## monoclinic (P21/c) Hf0.5Zr0.5O2 with V on 6.25% of cation sites and N on 3.12% of anion sites, stress-free, one quasi-random Hf15Zr15V2O62N2 cell
r2SCAN+rVV10 results
remark: not checked against measurements
Hill average of the bulk modulus, K_H: 179 GPa
VRH shear modulus: 93 GPa